At the LDA on r2SCAN+rVV10 geometries level, a substrate-free HfO2 film 6 cation layers thick, cut parallel to the (111) plane of the monoclinic P21/c crystal (bare slab, 2 Al_Hf + 1 V_O per 49 Å² cell, Al in the 2nd cation layer) (remark: not checked against measurements) shows a solution energy (taking up corundum and giving off monoclinic HfO2) of 1.252 eV per Al and a change on doping in the vacuum-level step (face near the dopants minus far face) of -0.17 eV.